Task: estimate the DFT-r2SCAN result for V2Cr3Si in P2/m.
Answer: density 6.41 g/cm³, energy above competing phases 213 meV/atom, cohesive energy 4.16 eV/atom and states at Fermi level 0.83 per eV per atom